First-principles data

compound  space group  case  theory  remark  result
monoclinic ZrO2  P21/c  vacancy of O next to a vacancy of O, charge +1, spin 1/2, on the O site with 4 Zr at a mean 2.21 Å and the O site with 3 Zr at a mean 2.09 Å, about C1 symmetry, nucleus: Zr with 7 O at 2.05 to 2.28 Å, 6.3 Å from the atom with the most spin  r²SCAN on HSE06 geometries  not checked against measurements; the sign means little, as η is near 1  quadrupole coupling eQVzz/h of ⁹¹Zr 26.7 MHz
HfZrO4  Pc  F on O's site next to a vacancy of O, polar orthorhombic phase, Hf and Zr in alternate (001) planes, charge 0, spin 1/2, on the O site with 2 Hf and 1 Zr at a mean 2.11 Å and the O site with 2 Hf and 2 Zr at a mean 2.19 Å, about C1 symmetry, nucleus: Zr with 6 O at 2.05 to 2.27 Å, 3.53 Å from the atom with the most spin  HSE06  not checked against measurements  quadrupole coupling eQVzz/h of ⁹¹Zr -22.1 MHz; field-gradient asymmetry η 0.73